Simulation summary

With DFT-PBEsol, we obtain for MoZrN2 [P-6m2] a density of states within about 0.2 eV of the Fermi level of 0.261 states/eV per atom, a shear modulus (Hill average) of 178.6 GPa, a Young's modulus (Hill average) of 445.6 GPa, an elastic constant C11 of 512.5 GPa, an elastic constant C12 of 170.0 GPa and an elastic constant C13 of 169.7 GPa. With RPBE, we obtain for orthorhombic platinum silicide(001) surface (t_film = 11.9 Å) a density of states within about 0.2 eV of the Fermi level of 0.291 states/eV per atom. Calculations on Cr2SeTe [P4mm] with DFT-PBEsol yield a density of states within about 0.2 eV of the Fermi level of 0.719 states/eV per atom, a mean Fermi velocity of 2.344 10⁵ m/s, a spin polarisation near the Fermi level of 65.16 % and a largest spin moment on one atom of 0.429 μB. With rev-vdW-DF2, we obtain for the (001) facet of Nb (niobium metal) (t_film = 9.9 Å) a density of states within about 0.2 eV of the Fermi level of 1.062 states/eV per atom. With DFT-r2SCAN, we obtain for SnZrSe4 [P2/m] a density of states within about 0.2 eV of the Fermi level of 0.168 states/eV per atom. With DFT-PBEsol, we obtain for a (001) film of NbH (about 8 Å thick, with Br for the outermost H) a density of states within about 0.2 eV of the Fermi level of 1.106 states/eV per atom. With DFT-PBE, we obtain for SnCuP2(110) surface [I-42d] (t_film = 5.9 Å) a density of states within about 0.2 eV of the Fermi level of 0.460 states/eV per atom. With DFT-r2SCAN, we obtain for NiPtRu2 [P4mm] a density of states within about 0.2 eV of the Fermi level of 1.204 states/eV per atom and a mean Fermi velocity of 3.850 10⁵ m/s. With DFT-r2SCAN, we obtain for PbMg(100) surface [Pmma] (t_film = 13.3 Å) (remark: doubtful) a density of states within about 0.2 eV of the Fermi level of 0.376 states/eV per atom. Calculations on a two-dimensional (2D) nanosheet of PbGeCTe [R3m] (3-layer) with DFT (LDA) yield a density of states within about 0.2 eV of the Fermi level of 0.239 states/eV per atom. With DFT (LDA), we obtain for a film, in (11-20) orientation, of Al2Mg (t_film ≈ 7 Å, surface ∥ parent {110}_cubic, outermost Al → Sn) (remark: doubtful) a density of states within about 0.2 eV of the Fermi level of 0.543 states/eV per atom. Calculations on rock salt lanthanum monoselenide with BLYP yield a density of states within about 0.2 eV of the Fermi level of 0.654 states/eV per atom and a mean Fermi velocity of 6.364 10⁵ m/s. Calculations on B11 CuTi(100) surface (t_film = 10.9 Å) with PW91 yield a density of states within about 0.2 eV of the Fermi level of 0.840 states/eV per atom. Calculations on a (001) film of Fe (about 10 Å thick) with DFT-PBEsol yield a density of states within about 0.2 eV of the Fermi level of 1.179 states/eV per atom, a spin polarisation near the Fermi level of -14.21 % and a largest spin moment on one atom of 2.951 μB. Calculations on Fe6Mn(100) surface [C2/m] (t_film = 8.7 Å) with DFT-r2SCAN yield a density of states within about 0.2 eV of the Fermi level of 0.815 states/eV per atom, a spin polarisation near the Fermi level of -5.07 % and a largest spin moment on one atom of 2.939 μB. Calculations on a two-dimensional (2D) nanosheet of NbS2 (niobium disulphide) [R-3m] (layer number N = 1) with r2SCAN+rVV10 yield a density of states within about 0.2 eV of the Fermi level of 0.576 states/eV per atom. With DFT-r2SCAN, we obtain for a two-dimensional (2D) nanosheet of YCI [C2/m] (2-layer) a density of states within about 0.2 eV of the Fermi level of 0.297 states/eV per atom. With DFT-PBE, we obtain for a (001) film of ZrC (about 12 Å thick, with Nb for the outermost Zr) a density of states within about 0.2 eV of the Fermi level of 0.181 states/eV per atom. Calculations on hexagonal vanadium diboride with DFT-PBE yield a density of states within about 0.2 eV of the Fermi level of 0.414 states/eV per atom and a mean Fermi velocity of 4.857 10⁵ m/s. Calculations on CrTiC2(11-20) surface [R-3m] (t_film = 7.3 Å) with DFT (LDA) (remark: doubtful) yield a density of states within about 0.2 eV of the Fermi level of 0.573 states/eV per atom. With DFT (LDA), we obtain for the (001) facet of froodite (PdBi2) (t_film = 11.2 Å) (remark: doubtful) a density of states within about 0.2 eV of the Fermi level of 0.508 states/eV per atom. Calculations on CoHfSi(110) surface [F-43m] (t_film = 4.1 Å) with r2SCAN+rVV10 yield a density of states within about 0.2 eV of the Fermi level of 0.836 states/eV per atom, a spin polarisation near the Fermi level of 10.87 % and a largest spin moment on one atom of 0.097 μB. When Fe0.5Ni0.5 (alloy, Fm-3m) is measured, the ordered moment is 2.54 μB (single crystal, for Fe, 300 K, disordered, neutron scattering). With DFT-PBE, we obtain for FeNi [P4/nmm] a density of states within about 0.2 eV of the Fermi level of 0.888 states/eV per atom, a mean Fermi velocity of 3.093 10⁵ m/s, a spin polarisation near the Fermi level of -43.77 % and a largest spin moment on one atom of 2.528 μB. With DFT-PBEsol, we obtain for RuTiO4(100) surface [Cmmm] (t_film = 6.5 Å) a density of states within about 0.2 eV of the Fermi level of 0.526 states/eV per atom, a spin polarisation near the Fermi level of -30.78 % and a largest spin moment on one atom of 1.207 μB. Calculations on the (10-10) surface of HfN [P63/mmc] (5.4 Å film) with DFT-r2SCAN (remark: doubtful) yield a density of states within about 0.2 eV of the Fermi level of 0.246 states/eV per atom. Calculations on B2 nickel monoaluminide(110) surface [Pm-3m] (t_film = 6.1 Å) with RPBE yield a density of states within about 0.2 eV of the Fermi level of 0.481 states/eV per atom. Calculations on the (101) facet of Ce2O2Te (cerium oxytelluride) [I4/mmm] (t_film = 3.9 Å) with DFT-PBE (remark: doubtful) yield a density of states within about 0.2 eV of the Fermi level of 3.527 states/eV per atom. Calculations on famatinite-type Cu3SbSe4(100) surface (t_film = 14.1 Å) with DFT-PBEsol (remark: doubtful: the cell's symmetry or starting geometry may have kept it from a lower structure) yield a density of states within about 0.2 eV of the Fermi level of 0.515 states/eV per atom. With DFT (LDA), we obtain for a two-dimensional (2D) nanosheet of HfTe2 (hafnium ditelluride) [P63mc] (3-layer) a density of states within about 0.2 eV of the Fermi level of 0.300 states/eV per atom. Calculations on VGe2Sb [R3m] with DFT-PBEsol yield a density of states within about 0.2 eV of the Fermi level of 0.751 states/eV per atom and a mean Fermi velocity of 2.529 10⁵ m/s. With DFT (LDA), we obtain for ZnAl3(111) surface [Pm-3m] (t_film = 9.3 Å) (remark: doubtful) a density of states within about 0.2 eV of the Fermi level of 0.395 states/eV per atom. Calculations on cubic zirconium mononitride(001) surface (t_film = 6.8 Å) with rVV10 yield a density of states within about 0.2 eV of the Fermi level of 0.362 states/eV per atom.